HSE06 on r2SCAN geometries run on hexagonal aluminium nitride (AlN) (P63mc, no. 186), brittle cleavage along a (10-10) sheet of Si solutes occupying Al lattice sites, wurtzite structure, 1.62 Si per nm² or 1 per 4 primitive cells of the plane, neutral cell, cut between atomic planes 1.79 Å apart, with Al and N outermost on both sides (remark: not checked against measurements; may depend on the slab's thickness) finished: E_seg per Si atom (bulk → relaxed cleavage surface, negative values weaken cohesion) = -2.82 eV, relative change in relaxed work of separation with respect to the pure crystal = -15.6 %, relaxed cleavage energy (sum over both faces) = 3.94 J/m²